DFT results

* CN4O3Sc8 (space group R-3m): r2SCAN electrons per atom (filled shells, Sc 3d) 1.5, band centre from the Fermi level (filled shells, Sc 3d) -4.09 eV, electrons per atom (filled shells, C 2p) 3.5, band centre from the Fermi level (filled shells, C 2p) -2.52 eV, electrons per atom (filled shells, O 2p) 5.0, band centre from the Fermi level (filled shells, O 2p) -6.42 eV